DFT results

Crystal  Symmetry  System  Method  Remark  Result
perovskite CaTiO3 with 6 Zr for Ti in 8 formula units  -  one quasi-random cell, stress-free, space group P21, pseudocubic axes a ≤ b ≤ c, single domain at 0 K and fixed strain  PBEsol  not checked against measurements; the cell is polar, so this may be a frozen ferroelectric's response; r2SCAN+rVV10 overestimates undoped CaTiO3's permittivity  secant permittivity along c between ±1 MV/cm 47.5; induced polarization P_ind at E = 1 MV/cm (along c, stiffer polarity) 4.08 μC/cm2; stored energy density at 1 MV/cm along c (stiffer field polarity) 2.04 J/cm³; induced dipole moment per unit volume at 1 MV/cm along +c or −c, whichever is dielectrically softer 4.16 μC/cm2; c-axis energy storage density (ESD) at 1 MV/cm for the softer polarity 2.06 J/cm³
electron-induced dipolar dissociation of gaseous CrO(OH) into CrO⁺ and OH⁻  -  -  CCSD(T)//ωB97X-D3(BJ)  not checked against measurements; some of this molecule's thresholds have a large triples correction; spin-contaminated  thermodynamic threshold energy at 0 K 11.16 eV
gas-phase dissociative electron attachment e⁻ + Co(acac)3 → Co(acac)2 + acac⁻  -  acac: acetylacetonato  B2GP-PLYP-D3(BJ)//ωB97X-D3(BJ)  not checked against measurements  thermodynamic threshold energy at 0 K -1.19 eV
Si-N cleavage reaction in the SiN_x wet etch by aqueous HF (model cluster SiF3-NHSi(OH)3)  -  3 further explicit waters, etchant at 1 mol/L, associative path  ωB97M-V/C-PCM//B3LYP-D4  this method missed its lab check  free energy of adduct intermediate IM3 with respect to the isolated reactants at 25 °C -45.0 kJ/mol; Gibbs free energy change at 25 °C on going from the separated reactants to transition state 4 (breaking of the Si-N bond) -12.1 kJ/mol; Gibbs energy ΔG of the post-reactive complex relative to the reactants at infinite separation (25 °C) -67.0 kJ/mol
amorphous SiO2 with 2.1 OSiMe3 and 2.1 OH per nm², with adsorbed H2S  -  coverage 0.69 per nm², intact  r²SCAN+rVV10  one small patch, and a learned potential made the glass; the surface is metastable, as it has a lower form  surface deformation energy 0.02 eV; adsorbate deformation energy 0.00 eV; interaction energy between the distorted adsorbate and distorted surface -0.36 eV; dispersion component of the adsorption energy from the nonlocal correlation functional -0.15 eV; adsorption ΔZPE 0.04 eV; highest normal-mode wavenumber of the adsorbate in the harmonic approximation 2700 cm-1
B-Lu co-doped wurtzite AlN with 8.33% B and 8.33% Lu on the cation sites  -  stress-free, one quasi-random Al40B4Lu4N48 cell, uniform polarization reversal through the layered hexagonal structure  LDA  the same calculation in r2SCAN+rVV10 missed its lab check; real films switch at far lower fields  intrinsic coercive field from the maximum slope of the switching path, forward 26.9 MV/cm; backward intrinsic coercive field (maximum-slope estimate from the switching path) 29.0 MV/cm
cobalt disilicide  -  open [11-2] step on the (111) surface, fluorite structure, unreconstructed, terrace ending in a whole Si-Co-Si layer, one layer high, from the vicinal (153) surface with terraces 5.6 Å wide, third lowest-energy edge termination in PBEsol at midway chemical potentials, whose least coordinated atom is Co with 4 neighbours, with 1 fewer Si atom per period than the crystal and its terraces would have  r²SCAN+rVV10 on rescaled PBEsol geometries  this method missed its lab check  step formation energy per period at chemical potentials midway between the elemental limits 2308 meV; ledge energy per unit length at the centre of the chemical potential window set by the pure elements 355.0 meV/Å; cobalt-rich step-edge formation energy per repeat (μ_Co at its pure-element value) 1983 meV; silicon-rich step-edge formation energy per repeat (μ_Si at its pure-element value) 2632 meV
HCl adsorbed on bare θ-TaN(0001), ending in Ta  -  coverage 1.12 per nm², intact  r²SCAN+rVV10  the surface is metastable, as it has a lower form; at best metastable, as a reacted form is lower in r2SCAN+rVV10  surface deformation energy 0.05 eV; adsorbate deformation energy 0.01 eV; interaction energy between the distorted adsorbate and distorted surface -0.46 eV; dispersion component of the adsorption energy from the nonlocal correlation functional -0.17 eV; adsorption ΔZPE 0.04 eV; highest normal-mode wavenumber of the adsorbate in the harmonic approximation 2707 cm-1
an O vacancy in amorphous In-Ga-Zn oxide (In:Ga:Zn = 1:1:4)  -  156-atom sample no. 2  r²SCAN + transition-state theory  a learned potential made the glass; not checked against measurements; corrected for the glass's own relaxation  Ea from an Arrhenius fit of the defect diffusivity over 100–400 °C, charge state +2 1.30 eV; Arrhenius pre-exponential of the diffusivity as log10(D0 in cm²/s), q = +2, T = 100–400 °C 0.5
Ti  P63/mmc  N trapped at a vacancy, N next to 6 Ti, including the vacancy's formation, N taken from NH3 with release of H2  r²SCAN+rVV10 on rescaled r²SCAN geometries  not checked against measurements; a site further from the vacancy may bind it more  heat of solution without zero-point correction -0.83 eV; solution energy including r2SCAN zero-point energy -1.25 eV
gaseous CuFCl  -  name: chlorofluorocopper  r²SCAN-D4//ωB97X-D3(BJ)  not checked against measurements; an electronic state is unsure  electron affinity at the fixed neutral geometry 3.56 eV; EA_adiab 3.56 eV; VDE of the anion 3.74 eV
niobium trialuminide  I4/mmm  randomly distributed substitutional Al on Nb sites, D022 structure, 12.0 per 100 lattice sites, or 48% of the Nb sites  PBEsol  a cell changed shape, which a film might not allow  shortest Nb–Nb distance 3.74 Å; minimum interatomic distance r_min for Nb-Al pairs 2.68 Å; shortest Al–Al distance 2.68 Å
m-HfO2(001) with 7.6 bridging OH nm⁻², after Cl substitution of 7.6 OH nm⁻²  -  removal of one surface atom as HfCl4(g), 1.05 nm² cell  r²SCAN+rVV10  not checked against measurements; an upper bound  E_removal (easiest site found, any ligands from the surface) 3.23 eV
third transition state in the aqueous cleavage of the Ge-O bond of Ge(OH)3-OH by HF with H3O⁺  -  3 further explicit waters, etchant at 1 mol/L, its parts already together, associative path; at this point: Ge-O breaks  ωB97M-V/SMD//B3LYP-D4  -  Wiberg bond order (WBO) of the germanium–oxygen bond to the leaving group 0.07; IAO charge on the central Ge atom 1.84 e; partial charge on the leaving oxygen from intrinsic atomic orbital analysis -0.78 e
second transition state in the aqueous cleavage of the Si-Si bond of SiF3-SiH3 (a cluster model of silicon) by HF2⁻  -  3 further explicit waters, etchant at 1 mol/L, associative path; at this point: Si-F forms and H transfer  B3LYP-D4/C-PCM  -  Si-Si bond distance (bond to the leaving group) 2.355 Å; modulus of the imaginary frequency ωi 171 cm-1; forming Si–F bond distance 2.345 Å; ∠(incoming group···central atom–leaving group) 78 degrees
hydroxylated α-Al2O3(0001), with 15.3 bridging OH per nm²  -  intact adsorbed AlEt3, coverage 0.73 per nm²  r²SCAN on r²SCAN+rVV10 geometries  -  adsorbate-induced vacuum level shift relative to the adsorbate-free surface 0.77 eV
solid In(C9H11F6N2O)(Me)2 (C9H11F6N2O has SMILES CN(C)CCN=C(C=C([O-])C(F)(F)F)C(F)(F)F)  -  molecular crystal, space group P21/c, 4 formula units per primitive cell, an ordered model of a disordered crystal  rev-vdW-DF2  this method missed its lab check on differences between like compounds; melting and decomposition are ignored; this method overstates metal-organics' vapor pressures, on average over tenfold; this functional's sublimation energies depend on the pseudopotentials  log10 of the 25 °C saturation vapor pressure in Pa -1.1; log10 of the 50 °C saturation vapor pressure in Pa 0.3; log10 of the 100 °C saturation vapor pressure in Pa 2.6; log10 of the 150 °C saturation vapor pressure in Pa 4.2; temperature giving 1 Torr saturation vapor pressure over the solid 362 K
B20 CoSi(001) / about 10 Å of melt-quenched TiN / B20 CoSi(001) junction  -  the lowest in energy of 3 small samples, listed from the bottom up, close-packed rows parallel  r²SCAN  a learned potential made the glass; the film is partly ordered  bottom CoSi net charge per area (Bader partitioning) -1.5 e/nm²; net Bader charge of the TiN normalised by interface area 4.1 e/nm²; net areal Bader charge of the upper CoSi layer -2.6 e/nm²
sublimation Cu(O2CtBu)(s) → Cu(O2CtBu)(g)  -  chain structure, space group P-1, 10 formula units per primitive cell  r²SCAN-D4//rev-vdW-DF2  the same calculation in rev-vdW-DF2 missed its lab check on differences between like compounds  vibrationless sublimation energy Δ_subE at 0 K 295.7 kJ/mol; enthalpy of sublimation at 298 K, estimated as the static sublimation energy minus 2RT 290.7 kJ/mol; D4 term of the sublimation energy excluding zero-point and thermal effects 36.6 kJ/mol
amorphous TiO2 with 4.1 OH per nm²  -  reaction Mo(cht)(CO)3 → Mo(cht)(CO)2* + CO (Mo(cht)(CO)3 = tricarbonyl(cycloheptatriene)molybdenum), 1.46 nm² cell, gas at 10 Pa  transition-state theory on optB88-vdW//r²SCAN+rVV10  r2SCAN+rVV10 missed its lab check on sticking probabilities; one patch of a glass that a learned potential made; with estimated vibrations  log10 of the net rate per site in s⁻¹ at 150 °C, ignoring competing reactions -8.1; log10 of the net rate per site in s⁻¹ at 250 °C, ignoring competing reactions -6.9; log10 of the net rate per site in s⁻¹ at 350 °C, ignoring competing reactions -6.1; log10 of the net rate per site in s⁻¹ at 450 °C, ignoring competing reactions -5.4
TiN(111), with a full layer of O in the places of the next N, and H on one O in three  -  reaction O-H* + MoO2Cl2 → O-MoO2Cl* + HCl at a full inhibitor layer of trimethoxy(propyl)silane (bound by Si(nPr)(OMe)3 + H* → SiC5H13O2* + CH4O; 1.8 per nm²), 1.62 nm² cell  rev-vdW-DF2//r²SCAN+rVV10  not checked against measurements; other bonds change too  reaction energy from the separated reactants to the separated products 0.13 eV
barium–tantalum neutral-atom pair in isolation  -  lowest electronic state found, head-on collision, by centre-of-mass energy  scalar-relativistic MP2  not checked against measurements  distance of closest approach at 300 eV 1.011 Å; distance of closest approach at 1000 eV 0.755 Å
Si(100)(2×1)-Cl, one Cl atop each dimer atom  -  etch step (*Si)SiCl3 + *Si-Cl → *Si-*Si + SiCl4(g) (SiCl4 leaving, with a neighbour's Cl; once the site has reacted with 2 Cl2), 1.18 nm² cell  rev-vdW-DF2//r²SCAN+rVV10  r2SCAN+rVV10 missed its lab check on barriers; includes the strain of a crowded layer  reaction barrier 0.31 eV; Ea,rev (from the adsorbed products) 0.85 eV; overall activation energy with desorption included, taken as the largest climb from any state to a later one 0.31 eV
*MoF6 → *MoF5 + *F on Mo(110) predosed with boron to 23.2 atoms nm⁻²  -  1.12 nm² cell  r²SCAN+rVV10//rev-vdW-DF2  the same calculation in rev-vdW-DF2 missed its lab check on clean surfaces' barriers; only an estimate, as no saddle converged  apparent activation barrier, referenced to the gas-phase reactant -0.95 eV